Formula	Space group	Case	Theory	Result
AlNbO3	P-6m2	-	r²SCAN	mean atomic volume 10.2 A^3/atom
tetragonal Fe6Sn2N	I4/mmm	-	r²SCAN	theoretical band gap 0.00 eV
CoRh4Pd2	R-3m	-	GGA-PBEsol	mean atomic volume 13.4 A^3/atom
monoclinic GaTaO4 (gallium tantalate)	C2/m	(001) facet, against: SiC	band alignment (HSE06, as a correction to r²SCAN)	HSE06 electron injection barrier from cubic SiC 1.97 eV; Ev(cubic SiC) − Ev at the HSE06 level 1.66 eV; lowest carrier injection barrier from cubic-phase SiC calculated with HSE06 for the lowest-energy facet 1.66 eV